Computed values

AlNb₂W₃ [P4/mmm, tetragonal] | GGA-PBEsol | V/N: 16.1 A^3/atom
Ga₄Al₂As₅Sb [P3m1, trigonal] | PET-OMat-S (machine-learned potential) | incompressibility: 57 GPa
Nb₅Ni [Cmmm, orthorhombic] | r2SCAN+rVV10 | D(E) averaged from about 0.2 eV below to about 0.2 eV above E_F: 0.932 states/eV per atom
ordered ZnS₀.₂₅Se₀.₇₅ [Pmmm, orthorhombic] | optB88-vdW | D(E) averaged from about 0.2 eV below to about 0.2 eV above E_F: 0.332 states/eV per atom
TlSiS₃ [P-31m, trigonal] | PET-OMat-S+D3(BJ) (machine-learned potential) | E_form: -0.44 eV atom⁻¹
La₃Au₃BiSbPH₃ [R3, rhombohedral] | rMS-RPBEl | harmonic mean of the directional hole effective masses: 0.179 m₀ | formation energy referenced to the R3 phases of La₃Au₃Bi₂SbH₃ and La₃Au₃SbP₂H₃: -2.120 meV atom⁻¹
Sc₂TiSnN [P4/mmm, tetragonal] | PET-OMat-S (machine-learned potential) | arithmetic mean of the Voigt and Reuss shear moduli: 59.33 GPa | VRH-averaged elastic modulus E: 151.0 GPa | elastic stiffness coefficient c11: 180.0 GPa | elastic stiffness coefficient c12: 54.19 GPa | elastic stiffness coefficient c13: 79.37 GPa | elastic stiffness coefficient c33: 221.6 GPa
YCdNS [R-3m, rhombohedral] | DFT-LDA (remark: doubtful: it includes the strain energy of another functional's geometry) | E_form: -1.07 eV atom⁻¹